Simulation summary

Calculations on Sr2AuAs [R3m, rhombohedral] with PBEsol+D3(BJ) (remark: without LO-TO splitting) yield an ω_max(Γ) of 165 cm⁻¹. With HSE, we obtain for Cd6Te5Se [Cm, monoclinic] a volume of 34 Å3/atom. With HISS, we obtain for NbPS [Immm, orthorhombic] a calculated electronic band gap of 0.0 eV. Measurements on it find a band gap of 0 eV (a metal, no gap). With GAM, we obtain for MgCrO4 [P21/c, monoclinic] a me* of 4.13 mₑ. With LDA, we obtain for Mo2S2SeTe [Cm] (remark: doubtful: it includes the strain energy of another functional's geometry) an E_form of -0.8 eV per atom. Calculations on Li3Lu2ScTe6 [P-31m] with r2SCAN+D3(BJ)-ATM yield a me* of 0.53 mₑ. With r²SCAN, we obtain for Sn5GeSi4C2 [Cm] an average distance from Ge to its 2 nearest neighbors of 2.144 Å and an average distance from Sn to its 2 nearest neighbors of 2.546 Å. Calculations on InAl4N2As3 [R3m, rhombohedral] (on the lattice of InGa4N2As3) with TASK yield a mean density of states in a window of roughly ±0.2 eV centred on EF of 0.058 states/eV per atom. With WC, we obtain for AuInSb [P3m1, trigonal] (remark: doubtful: it includes the strain energy of another functional's geometry) an E_form of -0.1 eV per atom. Calculations on Sn6SiO8 [F-43m, cubic] (+1.12% shear strain between [110] and [001]) with SevenNet-0+D3(BJ) (machine-learned potential) yield an energy difference ΔE with respect to the unstrained lattice of -0.882 meV atom⁻¹ and a τ of 0.276 GPa. Calculations on FeNi5Ga2 [I4/mmm, tetragonal] with PET-OMat-S (machine-learned potential) yield a ΘD (elastic) of 407.0 K. With r2SCAN+D3(BJ), we obtain for CdI2-type VTe2 (-1.5% biaxial strain in the (0001) plane) an a-axis lattice constant of 3.642 Å, a unit cell dimension c of 6.659 Å, a ρ of 6.646 g/cm³, a mean nearest-neighbour distance of 2.703 Å, a shortest bond length from Te to its first coordination sphere of 2.703 Å and a longest Te bond length in the first coordination shell of 2.703 Å. Experimentally, unstrained VTe2 (CdI2 type, P-3m1) has a = 3.689, c = 6.405 Å. With OFR2, we obtain for SrMg6Al2 [P4/mmm, tetragonal] an E_form of -0.1 eV per atom. Calculations on Ga4NP2As [Cm, monoclinic] with SevenNet-0 (machine-learned potential) (remark: without LO-TO splitting) yield an ω_max(Γ) of 377 cm⁻¹. Calculations on Ba2SrY [Cmmm, orthorhombic] with r²SCAN yield a volume of 51 Å3/atom. Calculations on ordered Ba0.25Sr0.75C2 [C2, monoclinic] with r²SCAN yield an E_form of -0.2 eV per atom.